Computed values

Compound; Symmetry; Case; Theory; Calculated band gap [eV]
ordered Ge0.25Sn0.75O2; Pmmm, no. 47; on the lattice of HfSn3O8; r²SCAN; 0.81
SrMg2O3; Immm; on the lattice of BaMg2O3; HSE; 4.51
Cd2HgZnSe4; P3m1, no. 156; on the lattice of Cd2HgZnS4; GGA-PBEsol; 0.34
YAl2CNO; R-3m, no. 166; on the lattice of ScAl2CNO; evGW@r²SCAN; 0.89
MgCd5S2Te4; P3m1, no. 156; -; B1WC; 1.06
ordered K0.5Na1.5Te; P-4m2, no. 115; on the lattice of KNa3Se2; HSE; 3.42
gamma-Ni2SiO4; -; +3% biaxial strain in the (111) plane; HSE; 4.33
MgCdInBi; Pmmm; -2.4% uniaxial strain along [001], other dimensions held; vdW-DF-C09; 0.00